{"formula": "Si0.5Ge0.5(100)-(2×1) slab whose dimer atoms each carry one H", "case": "reaction Si-H* + Si2Cl6 → Si-Si(SiCl3)Cl2* + HCl (ligand exchange on a hydrogen-ended surface; SiCl3 = trichlorosilyl), 1.22 nm² surface cell", "xc": "r2SCAN+rVV10", "remark": "one random arrangement of the alloy", "d(Si-Si) of the new bond, product [Å]": 2.34}